DFT results

formula; space group; theory; result
trigonal LaAuAs; P3m1; r2SCAN meta-GGA; "As quadrupolar coupling magnitude 80.1 MHz; highest-frequency As NQR line 40.0 MHz"
Sr2NiPtN; P4/mmm; r2SCAN meta-GGA; "absorption cross section per unit volume of a small sphere in water from 400 to 700 nm 20 μm²/μm³; absorption cross section per unit volume of a small sphere in water from 700 to 1350 nm 4.2 μm²/μm³"
triclinic ScMn11B; P1; r2SCAN meta-GGA; "Sc 3d partial density of states at the Fermi level per eV per Sc atom 0.74; Mn 3d partial density of states at the Fermi level per eV per Mn atom 0.45; B 2p partial density of states at the Fermi level per eV per B atom 0.21"
trigonal La2PdPt3Al2; P3m1; r2SCAN meta-GGA; E_f -1.13 eV atom⁻¹